Calculated properties

Calculations on Ca<sub>6</sub>Pd<sub>2</sub>Ge (space group No. 189) with MACE-MPA-0 (machine-learned potential) yield a formation energy of -0.53 eV/atom.
Calculations on MgAl<sub>2</sub>B<sub>6</sub> (space group No. 191) with DFT (PBEsol) yield a calculated VBM–CBM gap of 0.00 eV.
With WC, we obtain for LaRh2Si2 (space group I4/mmm) a density of states within about 0.2 eV of the Fermi energy of 0.521 states/eV per atom.
Calculations on the (110) surface of Mg2SeTe (space group I-42d) (8.8 Å film) with r2SCAN+D4 yield a calculated VBM–CBM gap of 3.15 eV.